Simulation summary

vdW-DF-C09 gives the (10-10) RuB surface in P6$_3$/mmc (d$_{slab}$ = 9.8 Å) a density of states within about 0.2 eV of the Fermi level of 0.420 states/eV per atom.